Calculated properties

MACE-MPA-0+D3(BJ) (machine-learned potential) gives monoclinic Sb4O4SeS (Pm) (remark: doubtful: the cell and its end members may not have kept one structure) a ΔH_mix relative to Sb2O2S (P21/m) and Sb2O2Se (P21/m) of 3.875 meV per atom.